Relaxed structures from a DFT study of vanadium (V, which isn't a vacancy) on Al's site in GaAl3P4 (P-43m)

They can include metastable forms and reference structures, such as a clean host or a free molecule. Learned potentials proposed many of the starting structures, and made any amorphous part.

A periodic cell (Al17Ga6P24V, charge -2, net moment 4 μB), relaxed in HSE06:
48
Lattice="-5.4726 -5.4726 5.4726 -5.4726 5.4726 5.4726 -5.4726 0 -10.9453" pbc="T T T"
P -6.841 -1.358 -9.571
Al -8.197 0.014 -8.174
P -9.566 -1.387 -6.837
P -6.871 1.347 -6.797
Al -8.209 -2.774 -5.463
Ga -5.516 -0.004 -5.466
Al -8.212 2.699 -5.479
P -9.552 -4.109 -4.134
P -6.854 -1.398 -4.076
P -9.588 1.357 -4.093
P -4.102 1.359 -4.107
V -10.963 -2.725 -2.73
Al -5.483 -2.736 -2.713
Al -8.237 -0.029 -2.712
Al -2.737 0.005 -2.737
Al -10.947 2.724 -2.735
P -6.854 -4.11 -1.361
P -4.105 -1.361 -1.357
P -12.306 1.355 -1.381
P -6.843 1.385 -1.385
P -9.58 4.114 -1.372
P -9.532 -1.369 -1.317
Al -8.209 -2.717 0.011
Ga -16.374 0.003 0.003
Ga -10.923 -0.025 -0.01
Ga -5.487 0.015 0.006
Al -8.222 2.742 -0.011
P -12.325 -1.382 1.361
P -6.831 -1.363 1.402
P -9.585 1.392 1.384
P -4.095 1.366 1.363
P -6.843 4.112 1.354
Al -10.95 -2.731 2.71
Al -13.701 0.016 2.701
Al -8.208 0.027 2.738
Al -5.465 2.745 2.714
Al -5.474 -2.734 2.761
P -6.848 -4.114 4.11
P -9.59 -1.363 4.072
P -6.832 1.398 4.086
P -4.093 4.083 4.083
Al -8.213 -2.714 5.462
Ga -10.934 0.015 5.465
Ga -5.489 -0.023 5.474
Al -8.197 2.745 5.48
P -6.882 -1.359 6.779
P -9.576 1.387 6.854
Al -8.186 -0.027 8.18

A periodic cell (Al17Ga6P24V, charge +2), relaxed in DD-RSH-CAM:
48
Lattice="-5.4726 -5.4726 5.4726 -5.4726 5.4726 5.4726 -5.4726 0 -10.9453" pbc="T T T"
P -6.788 1.426 -6.894
P -9.585 4.109 -6.828
Al -8.207 -2.684 -5.488
Ga -10.891 0.024 -5.502
Ga -5.4 -0.013 -5.451
Al -8.212 2.79 -5.456
P -12.264 -1.413 -4.053
P -6.837 -1.363 -4.118
P -9.559 1.384 -4.112
P -9.642 -4.041 -4.044
Al -8.191 0.014 -2.783
V -10.951 -2.723 -2.73
Al -13.701 0.014 -2.692
Al -2.737 -0.008 -2.736
Al -10.946 2.739 -2.737
Al -5.481 2.73 -2.706
P -9.629 -1.411 -1.417
P -4.091 -1.384 -1.377
P -6.863 1.349 -1.367
P -12.335 1.388 -1.362
P -9.57 4.086 -1.374
Al -8.191 -2.783 0.006
Ga -11.003 0.026 0.028
Ga -5.471 -0.017 -0.015
Ga -0.075 -0.014 -0.024
Al -8.205 2.722 0.005
P -9.574 -4.084 1.389
P -12.327 -1.359 1.4
P -6.853 -1.376 1.35
P -9.562 1.346 1.364
P -4.125 1.376 1.377
P -6.855 4.091 1.376
Al -5.467 -2.741 2.705
Al -8.209 -0.027 2.736
Al -2.742 0.004 2.679
Al -10.926 2.733 2.722
Al -5.495 2.734 2.749
Al -13.679 0.006 2.793
P -6.846 -4.083 4.085
P -9.567 -1.377 4.119
P -4.093 -1.361 4.077
P -6.857 1.346 4.109
P -12.295 1.376 4.095
Al -8.229 -2.782 5.467
Ga -10.949 -0.017 5.484
Al -8.214 2.721 5.468
P -9.559 1.35 6.84
P -6.849 4.086 6.846

A periodic cell (Al17Ga6P24V, charge +1, net moment 1 μB), relaxed in DD-RSH-CAM:
48
Lattice="-5.4726 -5.4726 5.4726 -5.4726 5.4726 5.4726 -5.4726 0 -10.9453" pbc="T T T"
P -6.827 1.348 -6.875
Al -8.222 -2.711 -5.469
Ga -10.918 0.019 -5.493
Ga -5.438 -0.018 -5.459
Al -8.199 2.763 -5.475
P -9.602 -4.117 -4.063
P -6.846 -1.372 -4.103
P -12.3 -1.35 -4.068
P -9.56 1.385 -4.116
Al -8.187 0.029 -2.766
V -10.952 -2.73 -2.728
Al -13.705 0.029 -2.709
Al -2.736 -0.003 -2.737
Al -10.946 2.736 -2.737
Al -5.465 2.736 -2.719
P -6.84 -4.1 -1.375
P -4.098 -1.376 -1.375
P -9.591 -1.349 -1.403
P -12.334 1.389 -1.357
P -6.845 1.373 -1.369
P -9.57 4.081 -1.367
Al -8.213 -2.76 -0.005
Ga -10.975 0.021 0.018
Ga -5.473 -0.007 -0.009
Ga -0.035 -0.015 -0.014
Al -8.206 2.726 0.009
P -9.574 -4.097 1.38
P -12.313 -1.373 1.384
P -6.86 -1.372 1.354
P -9.571 1.362 1.375
P -4.109 1.372 1.373
P -6.848 4.097 1.373
Al -5.484 -2.737 2.718
Al -8.21 -0.012 2.736
Al -2.75 -0.02 2.7
Al -10.939 2.735 2.735
Al -5.481 2.735 2.737
Al -13.672 -0.017 2.771
P -6.846 -4.096 4.094
P -9.561 -1.373 4.118
P -4.109 -1.376 4.09
P -6.848 1.362 4.097
P -4.102 4.101 4.102
Al -8.207 -2.759 5.478
Ga -10.947 -0.005 5.479
Al -8.214 2.726 5.463
P -9.575 1.373 6.841
P -6.849 4.082 6.838

A periodic cell (Al17Ga6P24V, net moment 2 μB), relaxed in DD-RSH-CAM:
48
Lattice="-5.4726 -5.4726 5.4726 -5.4726 5.4726 5.4726 -5.4726 0 -10.9453" pbc="T T T"
P -6.869 1.347 -6.824
Al -8.2 -2.736 -5.478
Ga -5.471 -0.013 -5.464
Al -8.221 2.731 -5.466
P -9.553 -4.125 -4.122
P -6.843 -1.381 -4.089
P -9.579 1.375 -4.09
V -10.947 -2.731 -2.734
Al -5.474 -2.739 -2.722
Al -8.199 0.012 -2.737
Al -2.734 -0.002 -2.738
Al -10.951 2.74 -2.735
P -6.85 -4.107 -1.368
P -4.097 -1.37 -1.369
P -12.319 1.373 -1.377
P -6.838 1.38 -1.376
P -9.571 4.098 -1.373
P -9.547 -1.348 -1.347
Al -8.199 -2.737 0.011
Ga -10.949 0.011 0.008
Ga -5.478 -0.003 -0.002
Al -8.21 2.733 -0.002
P -9.568 -4.105 1.371
P -12.316 -1.381 1.366
P -6.847 -1.368 1.383
P -1.379 -1.373 1.372
P -9.576 1.381 1.38
P -4.1 1.363 1.368
P -6.846 4.097 1.367
Al -10.941 -2.737 2.728
Al -5.484 -2.741 2.74
Al -13.674 -0.01 2.734
Al -8.213 0.005 2.737
Al -2.748 -0.012 2.74
Al -5.47 2.735 2.725
P -6.855 -4.102 4.106
P -9.578 -1.371 4.092
P -4.11 -1.386 4.103
P -6.843 1.379 4.091
P -4.1 4.093 4.093
Al -8.223 -2.734 5.467
Ga -10.943 -0.001 5.473
Ga -5.469 0.012 5.462
Al -8.209 2.733 5.471
Ga -5.477 5.46 5.462
P -6.87 -1.347 6.821
P -9.58 1.381 6.846
Al -8.221 0.011 8.207

A periodic cell (Al17Ga6P24V, charge -1, net moment 3 μB), relaxed in DD-RSH-CAM:
48
Lattice="-5.4726 -5.4726 5.4726 -5.4726 5.4726 5.4726 -5.4726 0 -10.9453" pbc="T T T"
P -6.846 -1.349 -9.57
P -6.97 1.299 -6.744
Al -8.18 -2.745 -5.496
Ga -5.499 -0.011 -5.454
Al -8.245 2.73 -5.444
P -9.477 -4.141 -4.178
P -6.845 -1.392 -4.076
P -9.595 1.377 -4.076
V -10.964 -2.852 -2.712
Al -5.472 -2.742 -2.722
Al -8.208 0.007 -2.724
Al -2.739 0.004 -2.739
Al -10.95 2.745 -2.736
P -6.852 -4.102 -1.367
P -9.533 -1.351 -1.368
P -4.102 -1.366 -1.366
P -12.301 1.375 -1.393
P -6.836 1.396 -1.379
P -9.575 4.123 -1.381
Al -8.201 -2.7 -0.002
Ga -16.388 0 -0.013
Ga -10.918 -0.009 -0.027
Ga -5.48 0.013 -0.001
Al -8.217 2.75 -0.011
P -9.559 -4.102 1.358
P -12.293 -1.388 1.356
P -6.836 -1.359 1.392
P -9.577 1.387 1.37
P -4.098 1.373 1.365
P -6.844 4.106 1.365
Al -10.931 -2.739 2.719
Al -13.654 -0.009 2.702
Al -8.209 0.024 2.736
Al -5.473 2.734 2.724
Al -5.49 -2.747 2.752
Al -2.775 -0.019 2.761
P -6.864 -4.107 4.113
P -9.58 -1.359 4.082
P -4.128 -1.396 4.112
P -6.841 1.387 4.1
P -4.1 4.087 4.079
Al -8.214 -2.702 5.474
Ga -10.941 0.012 5.469
Ga -5.494 -0.008 5.492
Al -8.203 2.747 5.481
P -6.872 -1.353 6.831
P -9.581 1.39 6.849
Al -8.204 0.001 8.19

A periodic cell (Al17Ga6P24V, charge -2, net moment 4 μB), relaxed in DD-RSH-CAM:
48
Lattice="-5.4726 -5.4726 5.4726 -5.4726 5.4726 5.4726 -5.4726 0 -10.9453" pbc="T T T"
P -6.847 -1.376 -9.567
Al -8.203 -0.013 -8.179
P -9.559 -1.393 -6.819
P -6.862 1.337 -6.829
Al -8.202 -2.776 -5.455
Ga -5.503 -0.019 -5.478
Al -8.217 2.697 -5.489
Ga -10.915 5.455 -5.463
P -9.555 -4.133 -4.111
P -6.85 -1.392 -4.082
P -9.585 1.344 -4.089
P -4.102 1.355 -4.1
Al -5.475 -2.736 -2.709
V -10.957 -2.608 -2.743
Al -8.204 -0.013 -2.712
Al -2.735 0.007 -2.736
Al -10.946 2.729 -2.738
P -6.858 -4.103 -1.369
P -4.1 -1.365 -1.361
P -12.303 1.346 -1.384
P -6.827 1.394 -1.38
P -9.575 4.093 -1.374
P -9.465 -1.335 -1.266
Ga -10.923 -0.02 0.011
Ga -5.481 0.019 0.011
Al -8.208 2.734 -0.003
Al -8.175 -2.74 0.05
P -12.335 -1.392 1.352
P -6.826 -1.369 1.413
P -9.578 1.401 1.389
P -4.09 1.369 1.37
P -6.842 4.11 1.358
Al -10.947 -2.735 2.705
Al -13.692 -0.014 2.711
Al -8.209 0.031 2.735
Al -5.473 2.738 2.709
Al -5.475 -2.731 2.767
P -6.843 -4.116 4.103
P -9.593 -1.37 4.055
P -6.843 1.404 4.083
P -4.099 4.081 4.083
Al -8.249 -2.74 5.42
Ga -10.937 0.02 5.457
Ga -5.495 -0.016 5.46
Al -8.211 2.735 5.478
P -6.969 -1.321 6.731
P -9.597 1.395 6.855
Al -8.22 -0.006 8.188
